DFT results

The (001) surface of epsilon-FeSi (P213) (6.6 Å film) was studied in r²SCAN (remark: doubtful: it includes the strain energy of another functional's geometry), where its surface energy γ equals 2.71 J/m2.
PdCuGe₄ (R3̄m, rhombohedral) was studied in optB86b-vdW, where its N(E) within ~0.4 eV of EF equals 0.405 states/eV per atom.
Li₃Al₂ (R3̄m, rhombohedral) was studied in LDA, where its N(E) within ~0.2 eV of EF equals 0.197 states/eV per atom.
Within LDA, the (100) surface of NiPdGe2 (Pmn21) (8.8 Å film) is found to have a N(E) within ~0.2 eV of EF of 0.501 states/eV per atom.
Within PBE0@PBE, O-site N (next to 2 Ta) in TaNbO₅ (Pm, monoclinic) (1 out of 20) is found to have a theoretical maximum bandgap in the neighbourhood of the Fermi energy of 2.840 eV, a theoretical ε(lowest unoccupied) − ε(highest occupied) of 2.840 eV, a net μ_spin per cell of 1 μB and a largest atomic spin magnetic moment of 0.269 μB.
The (11-20) surface of InGaAlP3 (P3m1) (7.9 Å film) was studied in PET-OMat-S (machine-learned potential), where its surface energy γ equals 0.67 J/m2.
Within LDA, a neutral S vacancy (site 3 of 3) in W2S3Te (P3m1) (24-atom cell) is found to have a largest atomic spin magnetic moment of 0.003 μB.
Within r²SCAN, LuBa₂Cu₃O₆ (101) (P4/mmm, tetragonal) (10.9 Å thick film) is found to have a surface energy γ of 1.04 J/m2.
Within r²SCAN, c-silicon (110) (hydrogen-terminated film, 15.5 Å thick) is found to have an IP of 4.81 eV.
Within vdW-DF, B₂NP (112̄0) (R3m, rhombohedral) (5.8 Å thick film) is found to have an E_vac − E_CBM of 4.22 eV.
Within SevenNet-l3i5 (machine-learned potential), NbWS₄ (Cm, monoclinic) (remark: doubtful: it includes the strain energy of another functional's geometry) is found to have an enthalpy of formation of -0.89 eV/atom.
ZrSnS₂Se₂ (Pm, monoclinic) was studied in PET-OMAD-S+D3(BJ) (machine-learned potential), where its enthalpy of formation equals -0.93 eV/atom.
Within WC, LiCuClBr (112̄0) (P3m1, trigonal) (5.8 Å thick film) is found to have an IP of 4.75 eV.
Within PBE+D4, Li₄BaN₂ (110) (I4₁/amd, tetragonal) (4.1 Å thick film) (remark: doubtful: it includes the strain energy of another functional's geometry) is found to have a surface energy γ of 1.21 J/m2.
Within GGA-PBEsol, IrRhAl₂ (P4/mmm, tetragonal) is found to have a N(E) within ~0.2 eV of EF of 0.273 states/eV per atom and a mean Fermi velocity ⟨vF⟩ of 4.479 10⁵ m/s.
Within PBE0@PBE, ordered Mg₀.₅Zn₀.₅O (101̄0) (R3̄m, rhombohedral) (4.3 Å thick film) is found to have an IP of 5.92 eV.